First-principles data

* reaction Ru(hfac)2(CO)2* → Ru(CF3C(O)CC(CF3)O)(hfac)(CO)2* + H* on Ru(0001), hfac: hexafluoroacetylacetonate: rev-vdW-DF2 (remark: this method missed its lab check) activation barrier from the adsorbed reactant 1.19 eV, energy of the transition state relative to the gas-phase reactant -2.16 eV
* alpha-quartz SiO2 [P3221], vacancy of Si, charge -1, spin 1/2, about C1 symmetry, nucleus: O with 1 O at 1.44 Å and 1 Si at 1.64 Å, 2.62 Å from the atom with the most spin: HSE06 (remark: this charge is never the stable one) principal ¹⁷O hyperfine value (smallest in size) -11.0 MHz, principal ¹⁷O hyperfine value (middle in size) -11.3 MHz, principal ¹⁷O hyperfine value (largest in size) -36.1 MHz, core-polarization part of the isotropic ¹⁷O hyperfine coupling 6.60 MHz
* MoF5(a) → MoF4(a) + F(a) on the Mo(321) facet: harmonic transition-state theory on RPBE//rev-vdW-DF2 (remark: it probably has a faster way to split) log10 of the forward rate constant in s⁻¹ (200 °C) 12.4, log10 of the forward rate constant in s⁻¹ (300 °C) 12.4, log10 of the forward rate constant in s⁻¹ (400 °C) 12.4, log10 of the backward rate constant in s⁻¹ (300 °C, per site at unit coverages) 0.0, log10 of the reaction probability per collision from the gas (300 °C) 0.0
* an adlayer of atomic Cl on Si-terminated C49-TiSi2(021) (axes a < c < b), 1.36 nm² cell: rev-vdW-DF2 (remark: the surface itself rearranges; may be far too high, as forms that rebuild the surface were set aside) work function (12.5 per nm²) 5.36 eV, mean Bader charge per adsorbate (12.5 per nm²) -0.68 e
* gas-phase silylation reaction TaBr5 + SiH2Cl2 → Ta(SiHCl2)Br4 + HBr: r²SCAN-D4//ωB97X-D3(BJ) (remark: not checked against measurements) reaction enthalpy at 298 K 115.4 kJ/mol
* hexafluoroacetylacetone (enol) adsorbed on a free monolayer of MoS2, associative (non-dissociative) adsorption at 0.72 nm⁻²: HSE06-D3//r²SCAN+rVV10 (remark: not checked against measurements) adsorption energy (negative if bound) -0.63 eV
* bare α-Al2O3(0001) slab, ordered monolayer of the alcohol C18H38O (R-OH → RO* + H*, R = octadecyl, H* on a surface anion): BEEF-vdW on rev-vdW-DF2 geometries (remark: not checked against measurements; a small difference, which magnifies errors) reaction energy per added molecule (on going from 2.56 to 3.41 per nm², negative if favourable) -2.5 eV, reaction energy per added molecule (on going from 3.41 to 5.11 per nm², negative if favourable) -2.2 eV
* reaction Cu(acac)2* → Cu(acac)* + acac* on Al-terminated θ-CuAl2(001) precovered with 5.5 CH3 per nm², 1.83 nm² cell, acac: acetylacetonate: rev-vdW-DF2 (remark: this method missed its lab check on clean surfaces' barriers; the saddle has no imaginary mode on a rigid slab; the surface itself rearranges; the layer rearranges into a higher form than its reference, and a lower one may exist) energy of the transition state relative to the gas-phase reactant -2.90 eV
* the reaction CH3NCH2* → CH3NCH* + H* on Si-terminated Mo3Si(110): harmonic transition-state theory on rev-vdW-DF2 (remark: this method missed its lab check on barriers) log10 of the forward rate constant in s⁻¹ (200 °C) 6.8, log10 of the forward rate constant in s⁻¹ (300 °C) 8.0, log10 of the forward rate constant in s⁻¹ (400 °C) 8.9, log10 of the backward rate constant in s⁻¹ (300 °C, per site at unit coverages) 10.0, log10 of the reaction probability per collision from the gas (300 °C) 0.0
* bare NiSi(010), in the setting Pnma, whose b is the shortest axis, surface Si atom (bonded to 4 Ni and Si, and to C of the adsorbate; 0.2 Å above the adsorbate-free surface's top heavy atom) beside reacted AlMe2Cl (split into CH3AlCl (on Ni and Si) and CH3 (on Si)), coverage 0.89 per nm²: r²SCAN ΔSCF on r²SCAN+rVV10 geometries (remark: its lab check passed, but had no case like this; the thin slab distorts; the surface is metastable, as it has a lower form; other products may be lower) core-level Si 2p3/2 binding energy (from the Fermi level, calibrated to one measured line) 99.23 eV, core-level Si 2p3/2 binding-energy shift (relative to the substrate's own line) -0.33 eV, initial-state part of the Si 2p3/2 shift (relative to the substrate's own line) -0.44 eV, final-state (screening) part of the Si 2p3/2 shift (relative to the substrate's own line) 0.11 eV
* extra Ga atom in H-free amorphous silicon oxycarbide with 9% C, q = +1, cell-to-cell mean: r2SCAN (remark: the glass is a bond-switching model) Bader charge of Ga (at the transition state of migration) 0.88 e, net spin moment (at the transition state of migration) 0 μB, distance from Ga to its nearest atom (at the transition state of migration) 2.45 Å, strain energy of the glass (at the transition state of migration) 0.30 eV
* cation-codoped polar orthorhombic ZrO2 containing Gd (6.25% of cation sites) and Nb (6.25% of cation sites), unstressed, disorder represented by a single Zr28Gd2Nb2O64 quasirandom cell: r²SCAN+rVV10 mean static permittivity (at fixed strain) 26.3, static permittivity along the long axis a (at fixed strain) 22.2, static permittivity along b (at fixed strain) 28.5, static permittivity along the polar axis c (at fixed strain) 28.4